DFT results

According to SCAN, Pd substituting for Si in Hf3Si2 in P4/mbm (12.5% Pd) has a density of states within about 0.4 eV of the Fermi level of 0.702 states/eV per atom.

At the DFT-PBEsol level, Al2In2PSb3 in No. 8 (remark: doubtful: the gap is so narrow that the bands may be inverted) shows a mean electron effective mass of 0.05 electron masses.

According to vdW-DF, a molybdenum-on-tellurium substitution in InSiTe3 in No. 162 (substitution level 1/18) (remark: doubtful: the moment doesn't fit the electron count, so bands are partly filled on this k-mesh) has a net spin moment of the cell of 2.233 μB and a largest spin moment on one atom of 1.840 μB.

At the HSE06+D3 level, Y6C3Br4Cl2 in P-1 shows a computed band gap of 1.65 eV.